According to hybrid DFT (HSE06), the complex formed by a P-on-Si substitution and a vanadium-on-Si substitution in 4H-SiC (space group P63mc) (4H polytype, charge 0, spin 1, on the quasi-cubic site of Si and the quasi-cubic site of Si, about C1 symmetry, nucleus: P with 4 C at 1.76 to 1.83 Å, part of the defect, 3.11 Å from the atom with the most spin) (remark: the isotropic part lacks core polarization) has a ³¹P isotropic hyperfine interaction a_iso of 45.9 MHz and a ³¹P dipolar HFC A_dip (A∥ = A_iso + 2A_dip) of 2.42 MHz.
At the PBEsol on HSE06 geometries level, an As-on-Ga substitution (As_Ga) in GaP (charge -1, spin 1/2, about C3v symmetry, nucleus: P with 4 Ga at 2.36 Å, 5.91 Å from the atom with the most spin, mean of 6 alike) (remark: a mean over unlike nuclei or directions; the isotropic part lacks core polarization; in a test radical the isotropic part was over 25% off the all-electron value) shows a ³¹P isotropic hyperfine interaction a_iso of 21.9 MHz and a ³¹P dipolar HFC A_dip (A∥ = A_iso + 2A_dip) of 1.25 MHz.
According to PBEsol on HSE06 geometries, an In antisite on the P site (In_P) in InP (charge +3, spin 1/2, about Cs symmetry, nucleus: P with 4 In at 2.54 to 2.56 Å, 7.39 Å from the atom with the most spin, mean of 2 alike) (remark: this charge is never the stable one; the isotropic part lacks core polarization; in a test radical the isotropic part was over 25% off the all-electron value) has a ³¹P isotropic hyperfine interaction a_iso of 20.6 MHz and a ³¹P dipolar HFC A_dip (A∥ = A_iso + 2A_dip) of 5.67 MHz.
At the PBEsol on HSE06 geometries level, the complex formed by a La-on-Hf substitution and a P-on-Si substitution (La_Hf–P_Si) in hafnon (HfSiO4) (charge +1, spin 1/2, about C2v symmetry, nucleus: P with 4 O at 1.53 to 1.54 Å, part of the defect, 5.31 Å from the atom with the most spin) (remark: not a gapped ground state in this method; the isotropic part lacks core polarization; in a test radical the isotropic part was over 25% off the all-electron value) shows a ³¹P isotropic hyperfine interaction a_iso of -0.65 MHz and a ³¹P dipolar HFC A_dip (A∥ = A_iso + 2A_dip) of -0.11 MHz.